* cubic cobaltosic oxide: r2SCAN+U crystallographic density D$_{x}$ 6.05 g/cc; vs expt.: density 6.07 g/cm³ (288 to 298 K)